{"formula": "tetragonal LiOH (001)/antifluorite Na2Te (110) heterojunction", "xc": "r2SCAN+rVV10 with HSE06 band edges", "band offset VBM(LiOH) − VBM(Na2Te) [eV]": -2.49, "band offset CBM(LiOH) − CBM(Na2Te) [eV]": 0.975}
{"formula": "InAs (100)–Nb interface", "xc": "DFT (r2SCAN)", "interfacial energy γ [J/m2]": -0.104}
{"formula": "F-43m GaAs(100) on Fm-3m HoN(100)", "xc": "r2SCAN+rVV10", "work of separation (WoS) [J/m2]": 1.21, "shortest distance across the interface [angstrom]": 1.98, "dipole potential step across the interface [eV]": 1.68}
{"formula": "Rh3Hf on amorphous HfO2", "xc": "DFT (r2SCAN)", "remark": "a learned potential made the glass; this method failed a lab check: effective work function on HfO₂", "effective metal work function [eV]": 4.29}
{"formula": "Hf3B2N2", "sg": "P6_3/mmc, #194", "xc": "DFT (r2SCAN)", "volume per atom [Å3/atom]": 11}
{"formula": "ZnGa2GeP4", "sg": "P-42m, #111", "xc": "DFT (r2SCAN)", "ρ [g/cm^3]": 4.15, "energy above the lowest-energy combination of other phases [meV/atom]": 16, "cohesive energy Ec [eV per atom]": 3.46}
{"formula": "Sb3Ti gate on a-HfO2", "xc": "DFT (r2SCAN)", "remark": "a learned potential made the glass", "vacuum WF of the gate electrode with the dielectric removed [eV]": 4.21, "rigid work of separation [J/m2]": 0.702}
{"formula": "V (110) in contact with baddeleyite-structured HfO2 (001)", "xc": "r2SCAN+rVV10", "equilibrium interfacial distance d0 [angstrom]": 1.30}
{"formula": "cubic Fe (110) grown on orthorhombic LaGaO3 (100)", "xc": "r2SCAN+rVV10", "shortest distance across the interface [angstrom]": 1.94, "dipole potential step across the interface [eV]": 1.47}
{"formula": "Fm-3m CaF2(110) on I4/mmm XeF2(110)", "xc": "r2SCAN+rVV10", "work of separation (WoS) [J/m2]": 0.302, "shortest distance across the interface [angstrom]": 2.44, "dipole potential step across the interface [eV]": 0.388}
{"formula": "Sr3Cd2Sb2F4", "sg": "I4/mmm", "xc": "hybrid DFT (HSE06)", "calculated band gap [eV]": 1.7}
{"formula": "tetragonal Sr4P2O (101) grown on monoclinic Nb2O5 (100)", "xc": "r2SCAN+rVV10", "work of separation (WoS) [J/m2]": 1.54, "shortest distance across the interface [angstrom]": 1.93, "dipole potential step across the interface [eV]": -2.32}
{"formula": "B1 LiF (100) grown on cubic CoCr2O4 (100)", "xc": "r2SCAN+rVV10", "shortest distance across the interface [angstrom]": 1.98, "dipole potential step across the interface [eV]": -1.04}
{"formula": "junction between GaP and AlP on a (001) GaP substrate", "xc": "HSE06 with spin–orbit coupling", "band offset CBM(AlP) − CBM(GaP) [eV]": -0.613, "band offset VBM(GaP) − VBM(AlP) [eV]": 0.599, "calculated energy gap of GaP [eV]": 2.22, "calculated energy gap of AlP [eV]": 2.20, "experiment": "the interface of AlP with GaP (zincblende): valence band offset 0.55 eV (GaP's edge is the higher)"}
{"formula": "face-centered cubic Pt (110) deposited on cubic InSb (110)", "xc": "r2SCAN+rVV10 with HSE06 band edges", "remark": "this method failed a lab check: a barrier's change between two metals on one substrate", "φBn [eV]": -0.152, "φBp [eV]": 0.240}
{"formula": "Pm-3m HfIr3(100) on F-43m ZnS(100), fit 2", "xc": "r2SCAN+rVV10", "remark": "this method failed a lab check: work of separation", "work of separation (WoS) [J/m2]": 3.04}